[PBEsol] SrGa₂Ge₂ (space group P-3m1, #164): density of states within about 0.2 eV of the Fermi level = 0.204 states/eV per atom, Drude plasma energy (mean over directions) = 3.027 eV, Drude plasma energy (in the basal plane) = 3.358 eV, Drude plasma energy (along c) = 2.221 eV, resistivity times mean free path, ρλ (mean over directions) = 38.16 10⁻¹⁶ Ω m², resistivity times mean free path, ρλ (in the basal plane) = 32.37 10⁻¹⁶ Ω m²
[optB86b-vdW] YNiCdSi₂ (space group I-4m2, #119), in the YNiZnSi₂ lattice: density of states within about 0.2 eV of the Fermi level = 0.226 states/eV per atom